Simulation summary

With PET-OMat-S (machine-learned potential), we obtain for rock-salt TaC (space group Fm-3m) (-0.5% biaxial strain in the (110) plane) a strain-induced change in total energy of 1.033 meV atom⁻¹ and an average in-plane stress (σ_xx + σ_yy)/2 (tensile > 0) of -3.002 GPa.
Calculations on NiNb₅ (space group Cmmm) (-1% equibiaxial strain in (001)) with MACE-MPA-0 (machine-learned potential) yield a strain-induced change in total energy of 2.411 meV atom⁻¹ and an average in-plane stress (σ_xx + σ_yy)/2 (tensile > 0) of -2.276 GPa.
Calculations on SnAlTe₃ (space group P3̄1m) (+2% equibiaxial strain in (0001)) with DFT (LDA) yield a V/N of 31.2 Å³/atom.
Calculations on SnGe2Si3N8 (space group R-3m) with DFT (LDA) yield a V/N of 9.4 Å³/atom.
Calculations on Li₂SiO₃ (space group Cmc2₁) with DSH yield a calculated energy gap of 9.52 eV.
Calculations on MgNbI4 (space group R-3m) with HSE06+D3(BJ) yield a V/N of 29.0 Å³/atom.
With DFT-PBEsol, we obtain for NaCaBi (space group F-43m) a m_h* (harmonic average over directions) of 1.597 m_e, an isotropic shear modulus μ (Hill approximation) of 15.46 GPa, a VRH-averaged elastic modulus E of 38.82 GPa, a second-order elastic constant C11 of 47.19 GPa and a second-order elastic constant C12 of 16.09 GPa.
Calculations on ScAlRu2 (space group Fm-3m) with DFT-PBEsol yield a bulk modulus B_0 of 183 GPa.
With hybrid DFT (HSE06), we obtain for ordered MgAs₀.₅P₃.₅ (space group P1) (-2% equibiaxial strain in (001)) a calculated E_g (direct) of 1.151 eV, a strain-induced change in total energy of 6.129 meV atom⁻¹ and an average in-plane stress (σ_xx + σ_yy)/2 (tensile > 0) of -2.507 GPa.
With revTPSS, we obtain for PbLa₃O₂ (space group Fmmm) a calculated energy gap of 0.00 eV.
Calculations on ordered InP₀.₂₅As₀.₅Sb₀.₂₅ (space group Pmm2) with DFT (r2SCAN) yield a ΔH_f of -0.33 eV per atom.
Calculations on N₄S₅ (space group P2₁) with rVV10 yield a ΔH_f of 0.57 eV per atom.
With DFT (r2SCAN), we obtain for Al₂Pt₂La (space group I4/mmm) (remark: doubtful) an intraband plasma frequency ω_p (E ∥ c) of 4.109 eV.
Calculations on GaY (space group Cmcm) (in the unit cell of YSi) with SevenNet-0 (machine-learned potential) (remark: without LO-TO splitting) yield a maximum zone-center phonon frequency (no LO-TO splitting) of 228 cm-1.
Calculations on Ga3AlN3Sb (space group Cm) with DFT (r2SCAN) yield a mean Ga-site bond distance (CN = 3) of 2.051 angstrom.
Calculations on RbKS (space group P6₃/mmc) with MS2 yield a calculated E_g (direct) of 2.433 eV.
Calculations on Sc₃La₂P₄As (space group Imm2) (+2.4% equibiaxial strain in (010)) with DFT (r2SCAN) yield a V/N of 23.8 Å³/atom.
With DFT-PBEsol, we obtain for ordered Sr₀.₅Ca₀.₅N₂ (space group C2) (-1% uniaxial strain parallel to [010]) a min. optical phonon freq. at Γ (imag. as negative) of 142.3 cm-1.
Calculations on GaPtGe (space group F4̄3m) with HISS yield a calculated energy gap of 0.00 eV.
Calculations on WHf₂Se₂Te₄ (space group P3m1) with rVV10 yield a ΔH_f of -0.58 eV per atom.
Calculations on ordered ZnSe₀.₂₅Te₀.₇₅ (space group Amm2) with DFT (r2SCAN) yield a V/N of 27.1 Å³/atom.
With DFT-PBEsol, we obtain for HgRb₂F₅ (space group P4/mmm) (in the unit cell of Cs₂HgF₅) (remark: without LO-TO splitting) a maximum zone-center phonon frequency (no LO-TO splitting) of 418 cm-1.
With hybrid DFT (HSE06), we obtain for loellingite FeAs₂ a ΔH_f of -0.02 eV per atom. In the lab, it shows a formation enthalpy of -44 kJ/mol (orthorhombic).
Calculations on NbCo₂Si₂ (space group I4/mmm) with SevenNet-l3i5 (machine-learned potential) (remark: without LO-TO splitting) yield a maximum zone-center phonon frequency (no LO-TO splitting) of 564 cm-1.
Calculations on CoCs₂S₂F (space group P3̄m1) (+1.5% uniaxial strain parallel to [0001]) with DFT (r2SCAN) yield an ε_s of 11.0.
Calculations on Sn₃TiO₈ (space group Immm) with DFT-PBEsol yield a calculated energy gap of 1.88 eV.
Calculations on CdPb₃Se₃Te (space group R3m) with hybrid DFT (HSE06) yield a lattice parameter along the a axis of 4.338 angstrom, a c of 42.50 angstrom, a mass density of 7.903 g cm⁻³ and an average distance from each atom to its closest neighbor of 3.030 angstrom.
With DFT-PBEsol, we obtain for AlLi₂BaS₄ (space group I222) a Debye temperature from elastic constants of 244.4 K.
Calculations on HgCN2 (space group P21/c) (+1.2% uniaxial strain along [001]) with r2SCAN+rVV10 yield a maximum first-shell bond length around nitrogen of 1.280 angstrom and an avg. transverse strain ε_T of -0.273 %.
Calculations on SnGeSiO₆ (space group P312) (biaxially strained by -4.5% in the (0001) plane, cell otherwise fixed) with DFT-PBEsol (remark: without LO-TO splitting) yield a maximum zone-center phonon frequency (no LO-TO splitting) of 859 cm-1.
With PET-MAD-S 1.6 (machine-learned potential), we obtain for PtBa₂Se (space group P4/mmm) a V/N of 34.6 Å³/atom.
With DFT (r2SCAN), we obtain for CaSnO2 (space group Pmmn) a m_h* (harmonic average over directions) of 0.750 m_e.